DFT results

a (1 2 1)-oriented Ho2Ni3Si5 surface in Ibam, No. 72 (nonmagnetic calculation) was studied in r²SCAN, where its work function equals 3.31 eV.
YSc(BO3)2 in R-3, No. 148 was studied in G0W0 with spin-orbit coupling, where its computed energy band gap equals 8.03 eV.
Within Meep, on r²SCAN with the gap of HSE06, GdYO2Te in I4mm is found to have a polarization extinction ratio (PER) of the wire grid at 193 nm of 25.6 dB and a transmission of the wire grid at 193 nm of 29 %.
Within r²SCAN+rVV10, Sr4Ge3N2 in P2_1/m, No. 11 is found to have a modulus of elasticity in shear of 35 GPa and a Young's modulus of elasticity of 87 GPa.
Within r²SCAN, from the optical spectrum, La2Zn17 in R-3m is found to have a conduction-electron plasma energy of 4.06 eV.
Within r²SCAN, L21 Mn2TiSi is found to have a ρ of 6.47 g/cc and a density of states at the Fermi level of 0.64 per eV per atom.
Within r²SCAN+U, ZnNi3O5 in Pbcm is found to have an average volume per atom of 9.2 Å³ per atom.
Within r²SCAN, AgGaSnSiP4 in I-4, No. 82 is found to have a ρ of 4.36 g/cc, a decomposition energy ΔEd (compound minus competing phases) of 25 meV/atom and a cohesive energy per atom of 3.61 eV per atom.
Within r²SCAN, γ-WO3 is found to have a net magnetization of 0.00 Bohr magnetons per atom.
In2HfO5 in Pnma, No. 62 was studied in HSE06, where its computed direct band gap equals 3.19 eV, its ρ equals 7.93 g/cc and its decomposition energy ΔEd (compound minus competing phases) equals 117 meV/atom.
Within r²SCAN+rVV10, K2CdSnTe4 in I-42m is found to have a net magnetization of 0.00 Bohr magnetons per atom.
Mn2FeO3 in I-4m2, No. 119 was studied in r²SCAN+U, where its B0 equals 114 GPa.
CsPuO4 in P2_1/c, No. 14 (temperature: 300, mass of: Cs, mass: 204.0) was studied in Boltzmann equation in PET-OMat, on a structure that the potential relaxed and DFT didn't, with Cs's mass set to 204 (remark: without scattering by spins), where its BTE-calculated LTC along the b axis at room temperature using a machine-learned force field with one element assigned a different mass equals 1.33 W/(m·K) and its lattice thermal conductivity along the c axis at room temperature (BTE, machine-learning potential) with the atomic mass of one element changed equals 1.48 W/(m·K).
ZnIn2As2Br2 in Pmn21 was studied in r²SCAN, without spin-orbit coupling, averaged at 300 K, where its direction-averaged hole mass equals 0.88 m0.
LaO(O3) in Pmn2_1, No. 31 was studied in r²SCAN+rVV10 (remark: the magnetic order is undecided), where its net magnetization equals 0.20 Bohr magnetons per atom.
Within r²SCAN, for the best-conducting or the mean polarisation, CsCuMgTe3 in Cmcm, No. 63 (remark: above a zero of ε1 at 2.94 eV that is too damped to count) is found to have a lowest plasmon energy for the most conductive or the average polarisation of 9.38 eV.
Rb3KBa2Cu2 in P3, No. 143 was studied in r²SCAN, where its average volume per atom equals 63.6 Å³ per atom.
VBO4 in C222_1, No. 20 was studied in r²SCAN+U, where its net magnetization equals 0.00 Bohr magnetons per atom.
BaMnO3 in P6_3cm, No. 185 was studied in r²SCAN, where its ρ equals 5.86 g/cc, its decomposition energy ΔEd (compound minus competing phases) equals -30 meV/atom and its cohesive energy per atom equals 5.38 eV per atom. As measured, BaMnO3 (β, hexagonal, P63/mmc) has a density of 6.07 g/cm³ (pycnometry).
Zn3As2S6 in I-43m, No. 217 was studied in r²SCAN, static, by perturbation theory, where its powder-averaged static SHG coefficient equals 3.49 pm/V and its maximum static SHG coefficient for parallel polarizations equals 4.77 pm/V.
Ca2ReO4(AsO4) in C2, No. 5 was studied in r²SCAN, where its formation energy equals -2.36 eV per atom.
Within r²SCAN, a (2 1 1)-oriented B2 MnNi surface is found to have a work function of 4.23 eV.
BaPr3Cu4 in P3m1, No. 156 was studied in r²SCAN+rVV10 (remark: 4f moments left out; the magnetic order is undecided), where its net magnetization equals 0.05 Bohr magnetons per atom.
Nb2MoSb2AsTe4 in I-42m, No. 121 was studied in r²SCAN+rVV10, where its B0 equals 111 GPa.